First-principles data

am-Al2O3 with a surface OH concentration of 7.2 per nm², surface Al atom (bonded to 4 O, and to C of the adsorbate; 1.5 Å below the adsorbate-free surface's top heavy atom) beside reacted InMe3 (split into C2H6In (on O) and CH3 (on Al)), adsorbed at a surface density of 0.90 × 10¹⁴ per cm²
functional: PBEsol ΔSCF on r2SCAN+rVV10 geometries
remark: its lab check passed, but had no case like this; one small patch, and a learned potential made the glass; the surface is metastable, as it has a lower form; other products may be lower
ΔBE(Al 2p3/2) vs. the substrate peak: -0.13 eV

bare RuAl(110), surface Al atom (bonded to 6 Ru and 3 Al, and to Ti of the adsorbate; 0.2 Å below the adsorbate-free surface's top heavy atom; one of 2 alike) beside intact adsorbed TiI4, coverage 1.00 per nm²
functional: PBEsol ΔSCF on r2SCAN+rVV10 geometries
remark: its lab check passed, but had no case like this; partly dissociated, with a bond stretched by over 18%; at best metastable, as a reacted form is lower
ΔBE(Al 2p3/2) vs. the substrate peak: -0.05 eV

(3OH + H2O)/AlN(0001) with one adsorbate on each top-layer Al, surface Al atom (bonded to O and 3 N; 1.8 Å below the surface's top heavy atom; one of 12 alike)
functional: PBEsol ΔSCF on r2SCAN+rVV10 geometries
remark: its lab check passed, but had no case like this; the slab has an unscreened polarization field; the surface is metastable, as it has a lower form; the slab's own field lowers the top's lines by roughly 0.55 eV against the substrate's
ΔBE(Al 2p3/2) vs. the substrate peak: -0.21 eV

pristine NiAl (110) facet, surface Al atom (bonded to 6 Ni and 4 Al, and to N of the adsorbate; 0.1 Å above the adsorbate-free surface's top heavy atom; one of 2 alike) beside intact adsorbed NH, adsorbed at a surface density of 1.08 × 10¹⁴ per cm²
functional: RPBE ΔSCF on r2SCAN+rVV10 geometries
remark: its lab check passed, but had no case like this
ΔBE(Al 2p3/2) vs. the substrate peak: 0.16 eV